Crystal, System, Theory, Remark, Result
AlH3Br(ads) + TiBr3(ads) → TiHBr3(ads) + AlH2Br(ads) on Al-terminated γ-TiAl(110), -, rev-vdW-DF2, further bonds break past the saddle, Al-H distance in the transition state (breaking bond) 2.17 Å; H-Ti distance in the transition state (forming bond) 2.65 Å; magnitude of the transition state's imaginary frequency (rigid slab) 527 cm-1; net Bader charge on the adsorbate in the transition state -2.77 e; zero-point correction to the forward barrier -0.03 eV
the reaction AlH2* → AlH* + H* on Al/Ir-terminated IrAl(110), -, rev-vdW-DF2, -, Al-H distance in the transition state (breaking bond) 2.97 Å; magnitude of the transition state's imaginary frequency (rigid slab) 348 cm-1; net Bader charge on the adsorbate in the transition state 1.09 e; zero-point correction to the forward barrier -0.06 eV
the reaction AlH2Cl* → AlHCl* + H* on Al-terminated Al3Ta(110), -, rev-vdW-DF2, -, Al-H distance in the transition state (breaking bond) 2.53 Å; magnitude of the transition state's imaginary frequency (rigid slab) 377 cm-1; net Bader charge on the adsorbate in the transition state -1.04 e; zero-point correction to the forward barrier -0.09 eV
AlH2(N(CH3)3)* → AlH(N(CH3)3)* + H* on Al-terminated Al3Ti(110), -, rev-vdW-DF2, -, Al-H distance in the transition state (breaking bond) 2.09 Å; magnitude of the transition state's imaginary frequency (rigid slab) 86 cm-1; net Bader charge on the adsorbate in the transition state -0.87 e; zero-point correction to the forward barrier -0.06 eV
reaction AlH3(N(CH3)3)* → AlH2(N(CH3)3)* + H* on Al/Ni-terminated NiAl(110) precovered with 1.8 (Cp) per nm², in-plane cell area 1.64 nm², rev-vdW-DF2, -, Al-H distance in the transition state (breaking bond) 2.43 Å; magnitude of the transition state's imaginary frequency (rigid slab) 388 cm-1; net Bader charge on the adsorbate in the transition state 0.32 e; zero-point correction to the forward barrier -0.06 eV